First-principles data

Na3La2CeTe6 (space group C2/m) was studied in DFT-HSE06, where its calculated electronic band gap equals 2.0 eV.
Within DFT-r2SCAN, Ru-99 Mossbauer data on FeGa5Ru6 (space group Cmmm) is found to have a site-averaged isomer shift δ_IS (rel. to Ru metal) of -0.52 mm/s.
Within DFT-HSE06, Cu2MgO4 (space group Cmcm) is found to have a calculated electronic band gap of 1.7 eV.
Mn3Sn2V(PO4)6 (space group R3) was studied in r2SCAN+U, where its E_above_hull equals 114 meV atom⁻¹, its theoretical density equals 3.73 g cm⁻³ and its DFT+SOC formation energy equals -2.278 eV/atom.
Cl6MnSr2 (space group P21/c) was studied in r2SCAN+U+rVV10, where its valence-band hole effective mass at an angle of 9° to the reciprocal axis c* equals 12 m0.
Within DFT-r2SCAN, NpO5Pu (space group C2/c) is found to have a calculated E_g (direct) of 0.70 eV and a calculated band gap with SOC of 0.64 eV.
Co4La3Sn4 (space group C2/m) was studied in DFT-r2SCAN, where its number of 5d electrons per lanthanum atom in filled states equals 2.2, its centroid of the occupied La 5d PDOS (E_F = 0) equals -2.01 eV, its number of 4f electrons per lanthanum atom in filled states equals 0.2, its centroid of the occupied La 4f PDOS (E_F = 0) equals -1.38 eV, its number of 3d electrons per cobalt atom in filled states equals 7.8 and its centroid of the occupied Co 3d PDOS (E_F = 0) equals -2.20 eV.
Within r2SCAN+U+rVV10, Cl3CoCs (space group P63/mmc) is found to have a m* of holes parallel to the (001) plane of 4.0 m0 and a hole effective mass along [001] of 2.2 m0.
Within DFT-r2SCAN, AlPt2Ta (space group P4/mmm) is found to have a mean atoms-in-molecules (AIM) charge on Pt of -1.70 e, a mean atoms-in-molecules (AIM) charge on Ta of 1.21 e and a mean atoms-in-molecules (AIM) charge on Al of 2.18 e.
FeIn3Na4O8 (space group R-3m) was studied in r2SCAN+U, where its mean atomic volume equals 12 A^3/atom.
CsMgFe2Cl8 (space group P-1) was studied in r2SCAN+U+rVV10, where its calculated E_g (direct) equals 0.91 eV.
Br12NaV5 (space group P1) was studied in r2SCAN+U+rVV10, where its effective electron mass in the a direction equals 7.4 m0 and its m_e* at 9° from the (010) plane normal equals 26 m0.